Computed values

At the DFT-HSE06 level, SrCa4MgSe6 (C2/m) shows a strong optical absorption onset E_onset at 10 μm⁻¹ of 4.159 eV, an optical reflectivity at a wavelength of 589 nm of 16.13 %, a 589 nm refractive index of 2.342, a k (589 nm) of 0.000, a 193 nm refractive index of 2.591 and a k (193 nm) of 1.632.

According to DFT-PBEsol, Li6PO5F (F-43m, #216) has a mean atomic volume of 10 A^3/atom.